DFT results

| formula | space group | case | method | remark | result |
|---|---|---|---|---|---|
| Sc4Pt3Ag | No. 166 | - | DFT-r2SCAN | - | lattice constant a 4.680 Å; lattice constant c 22.97 Å |
| InSbTe4 | C2/m | (100) surface, 11.1 Å film | DFT-PBEsol | - | mean distance to the nearest neighbour 2.945 Å; distance between the film's outermost nuclei 8.827 Å; shortest distance between two atoms 2.905 Å |
| Ti2NbPd9 | P4/mmm | neutral Pd vacancy (site 4 of 4), 48-atom cell | r2SCAN+SOC | - | density of states within about 0.4 eV of the Fermi level 1.000 states/eV per atom |
| CaScPt2Ga2 | No. 164 | (11-20) surface, 4.4 Å thick | DFT-HSE06 | - | calculated band gap 0.00 eV |
| Pt3Ni | No. 187 | neutral Ni-on-Pt antisite defect (next to 12 Pt), supercell size: 36 atoms | DFT-r2SCAN | - | mean outward shift of the defect site's first shell of neighbours -0.033 Å; largest shift of a host atom 0.040 Å |
| Y12Pb2As7Sb7 | No. 2 | dopants close together | DFT-PBEsol | - | density of states within about 0.4 eV of the Fermi level 0.302 states/eV per atom; interaction energy of the pair (negative for attraction) -0.132 eV |
| RbI3 | No. 62 | (010) surface, 13.1 Å thick | mBEEF | doubtful: it includes the strain energy of another functional's geometry | surface energy 0.06 J/m² |
| Mg4Ag3Sn | No. 166 | (11-20) surface, 7.1 Å thick | MACE-MPA-0 (machine-learned potential) | - | surface energy 0.64 J/m² |